SrI2 in Fd-3m was studied in DFT-HSE06, where its computed least direct gap equals 4.85 eV.